Computed values

Within a learned potential, on a structure that the potential relaxed and DFT didn't, Cs3W2Ni4As6 (space group I4/mmm) is found to have a MLIP-relaxed volume (no DFT relaxation) of 22.52 Å3/atom, a ΔEf with both energy and relaxation from an ML potential instead of DFT of -0.332 eV per atom and a machine-learned force field energy above the hull of competing phases (MLFF-optimised geometry, not optimised by DFT) of 67 meV/atom.

Within r2SCAN+rVV10, simple cubic polonium is found to have a mass density of 9.52 g/cc, an E_compound − E_competing phases of 24 meV/atom, a cohesion energy of 2.44 eV per atom and a DOS(EF) of 0.56 per eV per atom. Experiment gives it a density of 9.31 g/cm³ (simple cubic, 298 K) and a cohesive energy of 144 kJ/mol.

Within r2SCAN meta-GGA, K2GeTeO6 (space group R3) is found to have a self-trapping energy of the hole polaron of 1.13 eV and a single-particle level of the hole polaron measured from the VBM of 2.84 eV.

Within LDA, the TiN/(AlN)_13/GaN stack with ε = +0% and In at channel plane 4 (remark: planes in order from the GaN) is found to have a sheet carrier density ns of 31.9 10¹²/cm², an average barrier height of 1.95 eV, a smallest buckling of any nitride plane of 0.54 Å, a depth of the channel electron gas of 7.35 Å and a subband spacing of 1.01 eV.